Simulation summary

r2SCAN+rVV10 predicts that a cubic GeTe(110)/CaZrO3(001) junction has an interfacial dipole of 1.37 eV.